First-principles data

## 4H-SiC, carbon–silicon divacancy (V$_{\mathrm{C}}$–V$_{\mathrm{Si}}$), polytype 4H, defect charge 0, total spin 1, occupying hexagonal silicon and quasicubic carbon lattice sites, point group close to Cs
r²SCAN on HSE06 geometries results
remark: such values missed their lab check; the ground state is unsure; not corrected for spin contamination; values under 150 MHz may be the supercell's
ZFS parameter D (spin-spin only): 1954 MHz
magnitude of the spin-spin contribution to the fine-structure parameter E: 77 MHz

## alpha-quartz SiO2 (P3221), C on O's site next to Ga on Si's site, charge -1, spin 1, about C1 symmetry
PBEsol on HSE06 geometries results
remark: such values missed their lab check; not corrected for spin contamination
ZFS parameter D (spin-spin only): 21137 MHz
magnitude of the spin-spin contribution to the fine-structure parameter E: 268 MHz

## Si, indium–vacancy pair (In$_{\mathrm{Si}}$–V$_{\mathrm{Si}}$), -1 charge state, S = 1, nearly D3d
DFT-HSE06 results
remark: such values missed their lab check; not corrected for spin contamination
ZFS parameter D (spin-spin only): 273 MHz
magnitude of the spin-spin contribution to the fine-structure parameter E: 0.00 MHz

## C (Fd$\bar{3}$m, no. 227), divacancy (V$_{\mathrm{C}}$–V$_{\mathrm{C}}$), 0 charge state, S = 1, near-C2 symmetry
DFT-HSE06 results
remark: such values missed their lab check; the ground state is unsure; may be spin-contaminated; not corrected for spin contamination
ZFS parameter D (spin-spin only): 5105 MHz
magnitude of the spin-spin contribution to the fine-structure parameter E: 350 MHz